## ZrScS (space group No. 129), In substitutional on Sc (In(Sc)), 1 out of 8
HSE06 results
density of states N(E) averaged over approximately E_F ± 0.4 eV: 0.540 states/eV per atom

## AlZrHf₂ (space group No. 123)
r2SCAN+SOC results
density of states N(E) averaged over approximately E_F ± 0.4 eV: 0.785 states/eV per atom

## Sn₂AlLa₉ (space group No. 123), In substitutional on Sn (In(Sn)), 1 out of 4
HSE06 results
density of states N(E) averaged over approximately E_F ± 0.4 eV: 0.974 states/eV per atom

## Cu₃LaO₄ (space group No. 223), Fe substitutional on Cu (Fe(Cu)), 1 out of 12
r²SCAN results
remark: doubtful
density of states N(E) averaged over approximately E_F ± 0.4 eV: 0.290 states/eV per atom
electron spin polarization in an energy window around E_F: 42.99 %
total spin moment m_s of the cell: 0.251 μB